Calculated properties

Ga2AlB2P5 [R3m] was studied in r²SCAN, where its hole effective mass mh* harmonically averaged over directions equals 0.291 m₀. Within SOGGA11, AlNbO4 [F-43m] (remark: doubtful) is found to have a hole effective mass mh* harmonically averaged over directions of 2.552 m₀. LiZnBiF6 [P3] was studied in PBEsol, where its hole effective mass mh* harmonically averaged over directions equals 2.010 m₀, its shear modulus (VRH average) equals 27.38 GPa, its E_VRH equals 71.24 GPa, its elastic stiffness coefficient c11 equals 84.27 GPa and its elastic stiffness coefficient c12 equals 35.91 GPa. Within PBEsol, Pd3PtAg2S6 [P-3m1] (remark: doubtful) is found to have a hole effective mass mh* harmonically averaged over directions of 0.680 m₀. K3ClI2 [P-3m1] was studied in PBEsol, where its hole effective mass mh* harmonically averaged over directions equals 1.127 m₀, its shear modulus (VRH average) equals 7.11 GPa, its E_VRH equals 18.22 GPa, its elastic stiffness coefficient c11 equals 22.51 GPa and its elastic stiffness coefficient c12 equals 8.03 GPa. Within PBEsol, RbLi2SeCl [I4mm] is found to have a hole effective mass mh* harmonically averaged over directions of 1.498 m₀, a shear modulus (VRH average) of 6.86 GPa, an E_VRH of 18.17 GPa, an elastic stiffness coefficient c11 of 46.19 GPa and an elastic stiffness coefficient c12 of 3.23 GPa. AgCuHfSe3 [Cmcm] was studied in optB88-vdW (remark: doubtful), where its hole effective mass mh* harmonically averaged over directions equals 0.314 m₀. Within OFR2, HfAuAl [F-43m] is found to have a hole effective mass mh* harmonically averaged over directions of 1.033 m₀. Within TASK, LuCaPO [R-3m] is found to have a hole effective mass mh* harmonically averaged over directions of 2.160 m₀. Within r²SCAN, Mg2Zr3O8 [C2/m] (remark: doubtful) is found to have a hole effective mass mh* harmonically averaged over directions of 1.834 m₀. Sc2InAl2N5 [R-3m] was studied in r²SCAN, where its hole effective mass mh* harmonically averaged over directions equals 0.630 m₀. InB4N3P2 [Imm2] was studied in PBEsol, where its hole effective mass mh* harmonically averaged over directions equals 0.433 m₀. Within r2SCAN+D3(BJ)-ATM, K2PdO3 [C2/m] (remark: doubtful) is found to have a hole effective mass mh* harmonically averaged over directions of 1.889 m₀. Within PBEsol, LiScSe2 [P-3m1] is found to have a hole effective mass mh* harmonically averaged over directions of 0.348 m₀, a shear modulus (VRH average) of 34.52 GPa, an E_VRH of 83.87 GPa, an elastic stiffness coefficient c11 of 112.2 GPa and an elastic stiffness coefficient c12 of 34.01 GPa. RbAgF2 [R-3m] was studied in PBEsol (remark: doubtful), where its hole effective mass mh* harmonically averaged over directions equals 4.286 m₀. Zn3SSeTe [Cm] was studied in r²SCAN (remark: doubtful), where its hole effective mass mh* harmonically averaged over directions equals 0.297 m₀. Within PBEsol+D3(BJ), MgZn2F6 [P-31m] is found to have a hole effective mass mh* harmonically averaged over directions of 2.149 m₀. Within LDA, Cs2CaI4 [I4/mmm] is found to have a hole effective mass mh* harmonically averaged over directions of 1.714 m₀. Y2BiSbSe6 [Pm] was studied in r²SCAN, where its hole effective mass mh* harmonically averaged over directions equals 0.738 m₀. SnTiO3 [P2_1/m] was studied in TASK, where its hole effective mass mh* harmonically averaged over directions equals 1.163 m₀. yttrium orthoniobate (YNbO4) [I4_1/amd] was studied in LDA, where its hole effective mass mh* harmonically averaged over directions equals 1.497 m₀. HfPb2GeO8 [Cmm2] was studied in PBEsol (remark: doubtful: the gap is so narrow that the bands may be inverted), where its hole effective mass mh* harmonically averaged over directions equals 1.761 m₀. In4GaAl3P8 [I-4m2] was studied in TASK, where its hole effective mass mh* harmonically averaged over directions equals 0.295 m₀. Within r²SCAN, Ba2AlGa3Te8 [P-42m] is found to have a hole effective mass mh* harmonically averaged over directions of 0.656 m₀, a highest Gamma-point phonon wavenumber of the calculated cell of 323.5 cm-1 and a formation energy referenced to the P4/nbm phases of BaAl2Te4 and BaGa2Te4 of 0.186 meV/atom. Sr2PbS4 [P2_1/m] was studied in rev-vdW-DF2, where its hole effective mass mh* harmonically averaged over directions equals 0.555 m₀. Ga6AlN7 [I-4m2] was studied in r²SCAN, where its hole effective mass mh* harmonically averaged over directions equals 0.487 m₀. Cs2K3NaH4Br2 [Amm2] was studied in PBEsol (remark: doubtful), where its hole effective mass mh* harmonically averaged over directions equals 2.187 m₀. Within r2SCAN+D3(BJ), InAsS3 [Cmc2_1] is found to have a hole effective mass mh* harmonically averaged over directions of 0.659 m₀. Within r²SCAN, Sr2Au2SSeF2 [P4mm] is found to have a hole effective mass mh* harmonically averaged over directions of 0.657 m₀. Sc4In3N7 [R3m] was studied in PBEsol, where its hole effective mass mh* harmonically averaged over directions equals 0.411 m₀, its shear modulus (VRH average) equals 123.0 GPa, its E_VRH equals 306.0 GPa, its elastic stiffness coefficient c11 equals 391.3 GPa and its elastic stiffness coefficient c12 equals 112.0 GPa. Within PBEsol+D3, BaMgN12 [F222] (remark: doubtful) is found to have a hole effective mass mh* harmonically averaged over directions of 1.815 m₀. Within HSE06, KAlSnO4 [I-4] (remark: doubtful) is found to have a hole effective mass mh* harmonically averaged over directions of 4.485 m₀.